First-principles data

[r²SCAN] rhombohedral ScTiC2 [R-3m] (remark: doubtful: it includes the strain energy of another functional's geometry): formation energy = -0.7 eV per atom
[PBE+D3(BJ)] monoclinic HfZr2SnS8 [Cm], two-dimensional structure, layer number N = 1: formation energy = -1.3 eV per atom